Computed values

Compound  Space group  Theory  Shear modulus G [GPa]  E [GPa]
monoclinic MoMgO3  #9  r2SCAN+U  90  234